hydrogenated amorphous silicon carbonitride (a-SiCN:H, 39 at.% H, Si$_{36}$N$_{22}$C$_{28}$H$_{54}$ cell), reaction Si-N + H2 → Si-H + H-N of one molecule with one Si-N bond, one representative bond, length 1.77 Å, reacting Si center with 1 N and 3 C neighbors, departing N with 3 Si at 113° and 119° relative to the bond; transition-state theory on r2SCAN+rVV10 (remark: not checked against measurements; the glass is a bond-switching model; may be several orders of magnitude too high; the highest of 2 saddles; no tunnelling or back reaction); log10 of the reaction rate constant k in s⁻¹ at 25 °C, starting from the molecular precursor state beside the bond -36.7; log10 per-bond rate (s⁻¹, equilibrated with 1 bar of gas, 25 °C) -38.9
H-terminated Si(100)-(2×1) (one H per dimer atom), surface Si atom (bonded to 3 Si, and to Zr of the adsorbate; 0.2 Å above the adsorbate-free surface's top heavy atom) beside the adsorbed product of the step Si-H* + Zr(NMe2)4 → Si-Zr(NMe2)3* + HNMe2, surface coverage 0.85 nm⁻²; r2SCAN on r2SCAN+rVV10 geometries (remark: the product may have lower forms); ground-state q$_{Bader}$(Si) -0.22 e; final-state Bader charge of Si, including the core-hole charge -1.36 e
C-doped SrTiO$_3$ perovskite (1 C replacing Ti per 4 f.u.), stress-free, space group P1, pseudocubic axes a ≤ b ≤ c; LDA (remark: the same calculation in r2SCAN+rVV10 missed its lab check; the cell is polar, so this may be a frozen ferroelectric's response; omits the quantum motion that keeps real SrTiO3 non-polar); ω$_{soft}$ (E ∥ a) 207 1/cm; ω$_{soft}$ (E ∥ b) 74 1/cm; soft-mode frequency (E ∥ c) 64 1/cm; Δε$_{soft}$/ε$_{ion}$ along a 0.20; soft-mode fraction of the ionic dielectric constant along b 0.22; soft-mode dielectric strength normalised to the sum over all polar phonons (E ∥ c) 0.21
anatase-phase TiO$_2$ in which 1 Zn and 2 Sb replace Ti atoms in a cell of 8 formula units, lowest-energy configuration found, zero stress, space group P2; r2SCAN+rVV10 (remark: not checked against measurements); mean titanium–ligand distance 1.945 angstrom; shortest Ti bond length 1.859 angstrom; Ti effective coordination number 5.7; largest titanium shift from the ideal position 0.09 angstrom; mean antimony–ligand distance 1.970 angstrom; shortest Sb bond length 1.940 angstrom
wurtzite GaN co-doped with Mg on 4.17% of cation sites and O on 4.17% of anion sites, zero stress, one Ga$_{46}$Mg$_2$N$_{46}$O$_2$ special quasirandom structure (SQS); HSE06 (remark: this method missed its lab check); computed bandgap energy (counting any defect levels) 3.15 eV
reaction Mo(N(CH3)2)* → Mo* + N(CH3)2* on Si-terminated hexagonal MoSi2(10-11); harmonic transition-state theory on optB88-vdW//rev-vdW-DF2 (remark: the same calculation in rev-vdW-DF2 missed its lab check on barriers; the saddle has no imaginary mode on a rigid slab); log10 of the forward rate coefficient in s⁻¹ at 200 °C 3.2; log10 of the forward rate coefficient in s⁻¹ at 300 °C 4.7; log10 of the forward rate coefficient in s⁻¹ at 400 °C 5.8; common logarithm of the rate constant of the back reaction in s⁻¹ per site, at 300 °C and unit coverages 9.7
bond-scission step acac(ad) → CH$_3$C(O)CHC(CH$_2$)O(ad) + H(ad) on the Mo(111) facet, acac: acetylacetonate; rev-vdW-DF2; C-H separation at the saddle point for the dissociating bond 1.55 angstrom; magnitude of the imaginary vibrational wavenumber at the saddle point, slab kept rigid 982 1/cm; net charge on the adsorbate at the saddle point (Bader partitioning) -1.76 e; ZPE correction to the forward barrier -0.16 eV
gas-phase oxidative addition Ru(C2H5)Cp(CO) + H2O → RuH(C2H5)Cp(OH)(CO); ωB97X-D3(BJ); entropy of the singlet transition state relative to the separated reactants at 298 K and 1 bar -148.7 J/(mol K); zero-point energy correction to the activation enthalpy from separated reactants (singlet pathway) 1.7 kJ/mol
gas-phase formation of Ga(SiHCl$_2$)(CH$_3$)$_2$ and CH$_4$ from Ga(CH$_3$)$_3$ and SiH$_2$Cl$_2$ by silylation; ωB97X-D3(BJ); entropy of the singlet transition state relative to the separated reactants at 298 K and 1 bar -161.5 J/(mol K); zero-point energy correction to the activation enthalpy from separated reactants (singlet pathway) 1.1 kJ/mol
clean (001) surface of silicon with 2×1 periodicity, reaction C2H2(g) → C2H2* (addition to dangling bonds; one C atom bonds to each site) at the two atoms of one dimer (bare Ge and bare Ge), A = 2.36 nm² per surface cell; RPBE//r2SCAN+rVV10 (remark: r2SCAN+rVV10 missed its lab check on barriers); barrier height referenced to the adsorbed state 0.22 eV; apparent activation energy (TS relative to the separated reactants) 0.13 eV; E$_a$,rev 1.37 eV
CH$_3$CH* + O* → CH$_2$CH* + OH* on Rh(211); optB88-vdW//rev-vdW-DF2 (remark: not checked against measurements); energy change of the surface reaction, each species adsorbed on its own -0.30 eV
cubic diamond (carbon), selenium at a substitutional site, net charge +2 e; r2SCAN (remark: such values missed their lab check); ΔE$_B$(C 1s) relative to the perfect crystal (initial state, mean of 4 atoms 1.8 Å from the defect centre) 2.79 eV; ΔE$_B$(C 1s) relative to the perfect crystal (initial state, mean of 11 atoms 2.6 Å from the defect centre) 1.97 eV
Cu (space group Fm-3m), cleavage through a sheet of Os on Cu sites in the (111) plane, 4.52 Os per nm² or 1 per 4 primitive cells of the plane, neutral cell, cut between atomic planes 2.06 Å apart, with Os on the relaxed surface after cleaving; r2SCAN; workfunction (of the face with Os) 5.09 eV
[Cd(C$_2$H$_3$N$_3$)(H$_2$O)$_5$]²⁺ in aqueous solution, octahedral, singlet, ligand bound by 1 ring N, protonated at ring N; ligand, in any protonation state: 1,2,4-triazole; ωB97M-V/SMD//B3LYP-D4 with no outer waters; ε$_{HOMO}$ -10.599 eV; LUMO energy (may be a diffuse state) 0.270 eV; continuum solvation free energy ΔG$_{solv}$ -858.4 kJ/mol; dipole moment (origin at the center of mass) 12.12 D
single F-for-W substitution 3.1 Å under the terminating Si plane of tetragonal WSi$_2$(112), F moves off-site on relaxation; RPBE on rescaled rev-vdW-DF2 geometries (remark: the same calculation in rev-vdW-DF2 missed its lab check on pure metals); ΔE for host + HF(g) → host with F replacing one W + ½ H$_2$(g) + W(s) 3.35 eV; impurity segregation energy, E(this site) − E(same site type 5.1 Å deep) -0.68 eV
electron attachment to an isolated C$_2$H$_5$F molecule with dissociation into neutral CH$_2$F and the CH$_3$⁻ anion, parent molecule: fluoroethane; B2GP-PLYP-D3(BJ)//ωB97X-D3(BJ) (remark: not checked against measurements); thermochemical onset at 0 K 3.87 eV